DFT results

Calculations on SiHN(C(CH₃)(NCH₃))(CH₃) on a (101̄5)-oriented Ru surface with optB88-vdW//rev-vdW-DF2 (remark: the same calculation in rev-vdW-DF2 missed its lab check; some starts fell apart, so it may be short-lived) yield a formation energy (against CH4(g), NH3(g), SiH4(g) and H2(g)) of 0.15 eV.